DFT results

BEEF-vdW predicts that a NiGaF6(10-10) slab (space group R-3) (slab thickness = 7.1 Å) has an electron affinity of 9.04 eV. r2SCAN meta-GGA predicts that CaMg6Zn6 (space group P6/mmm) has a D(E) averaged from about 0.4 eV below to about 0.4 eV above EF of 0.293 states/eV per atom. TASK predicts that a Li6NCl3(11-20) slab (space group P-3m1) (slab thickness = 5.4 Å) has a VBM depth below vacuum of 2.90 eV. PET-MAD-S 1.6 (machine-learned potential) gives an IrPtSn4(101) slab (space group P4/mmm) (slab thickness = 3.7 Å) a surface energy per unit area of 0.78 J/m². DFT (PBEsol) predicts that a La2YRhPd2Sn3(010) slab (space group Amm2) (slab thickness = 13.1 Å) has a surface energy per unit area of 1.23 J/m². r2SCAN meta-GGA predicts that neutral Sc_Ir in Sc5Ir3 (space group P6_3/mcm) (32-atom supercell, Sc-rich conditions) has a formation enthalpy of 1.06 eV. r2SCAN+SOC gives a RhPtPd2Ga2(110) slab (space group Pmc2_1) (slab thickness = 3.6 Å) an electron work function of 4.82 eV. r2SCAN+rVV10 gives a La2CoAg(010) slab (space group P2_1/m) (slab thickness = 8.9 Å) a calculated energy band gap of 0.00 eV. MS-PBEl predicts that a (110)-cut slab of TiV2 (film thickness ~9 Å) has an electron work function of 4.58 eV. DFT-LDA gives P_Se (next to 1 Cd and 3 Mg) in MgCdZnSe3 (space group P3m1) (substitution level 1/12) a calculated widest band gap in the vicinity of the Fermi level of 0.783 eV and a calculated energy separation between the highest filled and lowest empty states of 0.000 eV. r2SCAN meta-GGA gives HfNbCoGe2 (space group C2/m) a formation energy per atom of -0.54 eV per atom. HSE06 hybrid DFT gives Si_In in ordered In0.5Al1.5NP (space group Pm) (substitution level 1/4) a calculated widest band gap in the vicinity of the Fermi level of 0.978 eV and a calculated energy separation between the highest filled and lowest empty states of 0.000 eV.